ZrScLaBaO₆ (Pmc2₁, orthorhombic)
functional: r²SCAN
heat of formation: -3.69 eV atom⁻¹

In₂AgCsTe₄ (P3₁21, trigonal)
functional: r²SCAN
heat of formation: -0.58 eV atom⁻¹

SnZrO₄ (P4̄2₁m, tetragonal)
functional: r²SCAN
heat of formation: -2.74 eV atom⁻¹

SrOs3RhB4 (P-1)
functional: r²SCAN
heat of formation: -0.36 eV atom⁻¹

Y₅Ge₆ (Cmmm, orthorhombic)
functional: r²SCAN
heat of formation: -0.86 eV atom⁻¹

CaCs₂Te₂ (Cmc2₁, orthorhombic)
functional: r2SCAN+rVV10
heat of formation: -1.45 eV atom⁻¹

Rh₄Ru₇Li (P3m1, trigonal)
functional: GGA-PBEsol
heat of formation: -0.01 eV atom⁻¹

BiTa3O10 (Pmm2)
functional: r2SCANh
heat of formation: -2.45 eV atom⁻¹

ZrPb₆O₈ (I4/mmm, tetragonal)
functional: r²SCAN
heat of formation: -1.68 eV atom⁻¹

zincblende cuprous iodide
functional: r²SCAN
heat of formation: -0.19 eV atom⁻¹
expt.: formation enthalpy = -68 kJ/mol (zincblende)

TaHfC₂ (R3̄m, rhombohedral)
functional: r²SCAN
heat of formation: -0.93 eV atom⁻¹

ZrLu₃N₄ (C2/m, monoclinic)
functional: r²SCAN
heat of formation: -2.06 eV atom⁻¹

copper(II) molybdate (CuMoO₄) (P2₁/c, monoclinic)
functional: r2SCAN+U
heat of formation: -1.50 eV atom⁻¹
expt.: CuMoO4 (P-1): formation enthalpy = -225 kcal/mol (298 K)

MoSi (P6̄m2, hexagonal)
functional: r²SCAN
heat of formation: -0.26 eV atom⁻¹

GaCsP₂ (P2₁2₁2₁, orthorhombic)
functional: r²SCAN
heat of formation: -0.57 eV atom⁻¹

ZnCu₂SiTe₄ (I4̄, tetragonal)
functional: HSE
heat of formation: -0.32 eV atom⁻¹

Ga₂BiTe₂ (R3m, rhombohedral)
functional: HSE06+D3
heat of formation: -0.28 eV atom⁻¹

ZnMgSrP₂ (P3m1, trigonal)
functional: r2SCAN+rVV10
heat of formation: -0.99 eV atom⁻¹

PaSr₂P₃ (C2/m, monoclinic)
functional: r²SCAN
heat of formation: -1.43 eV atom⁻¹

AgHoS₂ (R3̄m, rhombohedral)
functional: r2SCAN+rVV10
heat of formation: -1.55 eV atom⁻¹

GdAlNb2O6 (Ima2)
functional: r²SCAN
heat of formation: -3.06 eV atom⁻¹

MgCdSe4 (R-3)
functional: r2SCAN+rVV10
heat of formation: -0.73 eV atom⁻¹

LaAgO3 (R-3c)
functional: r²SCAN
heat of formation: -1.88 eV atom⁻¹

Zn₂HgAsI₃ (Pmm2, orthorhombic)
functional: r2SCAN+rVV10
heat of formation: -0.41 eV atom⁻¹